[MS0] Ti5NbC2 in Pm, No. 6 (remark: doubtful: it includes the strain energy of another functional's geometry): Nb3C–Ti3C mixing energy (Pmmn endmembers as reference) = 2.357 meV/atom
[MS0] Ti3Nb3C2 in Pmm2 (remark: doubtful: it includes the strain energy of another functional's geometry): Nb3C–Ti3C mixing energy (Pmmn endmembers as reference) = 14.95 meV/atom